Computed values

a single oxygen vacancy near the interface between (100)-oriented orthorhombic HfO2 and the amorphous SiO2 beneath it (0.7 Å from interface 1, on the orthorhombic HfO2 side) was studied in DFT (r2SCAN) (remark: one site in one model; a lower state of another sort isn't counted; the same calculation in HSE06 missed its lab check), where its trap level Et(+2/+1) referenced to EV of orthorhombic HfO2 equals 3.59 eV.